(100)-oriented Ba$_2$CoB$_2$O$_6$ surface (C2/m), 12.5 Å thick film by HISS (remark: not the ground state) → computed band gap 4.6 eV
tetragonal scheelite LuNbO$_4$ by GGA-PBEsol (remark: doubtful) → CBM effective mass 2.11 mₑ
PtNiCu6 (C2/m), (010) surface, 5.5 Å film by HSE06 (remark: doubtful: the k-mesh, or the interpolation on it, may be too coarse) → workfunction 4.6 eV
(11$\bar{2}$0)-oriented BaCu$_2$In surface (R$\bar{3}$m), 9.0 Å thick film by GGA-PBEsol → workfunction 3.3 eV
(100)-oriented CsRb$_2$MgBr$_5$ surface (Immm), 10.5 Å thick film by LDA (remark: doubtful: it includes the strain energy of another functional's geometry) → surface formation energy 0.2 J/m2
MoTlOI$_4$ (C2), ultrathin sheet, number of layers: 1 by PBEsol+SOC (remark: not the ground state) → largest single-site spin moment (m$_{max}$) 0.759 μ_B, max. abs. orbital moment on a single atom 0.064 μ_B
(11$\bar{2}$0)-oriented AuIn$_2$Sn$_2$Sb surface (R$\bar{3}$m), 8.1 Å thick film by HSEsol → density of states N(E) averaged over approximately E$_F$ ± 0.2 eV 0.480 states/eV per atom
Cr$_{23}$C$_6$ (Fm$\bar{3}$m), Sc at the Cr position (12-fold site), 1 out of 23 by HSE06 → substitutional energy -1.1 eV
NaAgIn2Te4 (I-4), neutral Na vacancy, 32-atom cell by TM → computed maximum gap around the Fermi energy 0.878 eV, computed energy separation between the highest filled and lowest empty states 0.000 eV
(010)-oriented Ca$_3$Pt$_2$Au surface (Cmmm), 14.7 Å thick film by r²SCAN → ⟨d$_{NN}$⟩ 2.967 angstrom, geometric slab thickness excluding atomic radii 12.69 angstrom, shortest interatomic distance 2.884 angstrom
D022 VAl3 (I4/mmm), Pb substituting for Al (site 1 of 2), 1 in 27 by r²SCAN → substitutional energy 2.6 eV
Zr6Mo3W (Amm2) by r²SCAN → D$_{calc}$ 8.580 g/cm^3, ⟨d$_{NN}$⟩ 2.826 angstrom, cell parameter a 4.801 angstrom, b-axis lattice constant 4.802 angstrom, cell parameter along the c axis 17.11 angstrom, average bond length from W to its 8 closest atoms 2.886 angstrom